Compound, Space group, System, Theory, Remark, Mean electron mass [m_e]
CdSrS2O8, "R-3, rhombohedral", -, HSE06, -, 0.58
S, "R-3, rhombohedral", at 1.5 gigapascals, r²SCAN+rVV10, doubtful, 0.77
SiCl3, "R-3, rhombohedral", "(0001) biaxial strain, ε = -0.8%", HLE17, -, 2.21
PtHfS4, "P1, triclinic", at 1.5 gigapascals, LDA, -, 0.68
AuPS2, "Pm, monoclinic", -, vdW-DF3-opt2, -, 0.36
cubic CsPbBr3, Pm-3m, -1.5% uniaxial strain along [001], r2SCAN, -, 0.22
Zn2PbMg2Te5, "I-4m2, tetragonal", at the lattice parameters of Mg2CdZn2Te5, PBEsol, doubtful, 0.31
WMoS3Se, -, "sheet, +2% uniaxial strain in its plane, at right angles to a shortest lattice vector", HSE06, -, 0.33
Bi3CdMg3Cs, "Pmm2, orthorhombic", -, WC, -, 0.06
C2H6Zn, "P21/c, monoclinic", at 0.5 gigapascals, rVV10, -, 0.66
BeK2SiTeSe3, P1, -, BEEF-vdW, -, 1.19
Rb2Ge2Se5, "P21/c, monoclinic", at the lattice parameters of K2Ge2Se5, HSE06, -, 0.39
IrSbTe, "P213, cubic", "under biaxial strain of +2% in the (111) plane, other dimensions fixed", PBEsol, -, 1.14
SnPbS2, "Amm2, orthorhombic", "(001) biaxial strain, ε = +1%", HISS, -, 0.21
ZnSr4O5, "I4, tetragonal", -, r2SCAN, -, 0.39
CaGe3Te4, "Pm, monoclinic", -, r2SCAN, -, 0.22
C4H8Cl2N8Zn, "P21/c, monoclinic", -, PBEsol+D3, doubtful, 2.62
InAl5Sb6, Pm, -, mBJ, doubtful: the result may have an error that comes from the set-up or the analysis, 0.19
CS2, P42/mnm, -, r²SCAN+D3(BJ), doubtful, 1.51
Na2CsAs, "Fm-3m, cubic", -, PBEsol+D3, -, 0.08
CrBrI2, "Amm2, orthorhombic", -, r²SCAN+rVV10, not the ground state; doubtful, 0.76
AlN, Fm-3m, -1.5% uniaxial strain along [001], r2SCAN, -, 0.40
ordered Si0.5Ge0.5C, "P3m1, trigonal", at 2 gigapascals, mBJ, -, 0.41
C7H5NS5, "P-1, triclinic", -, r²SCAN+D4, -, 1.64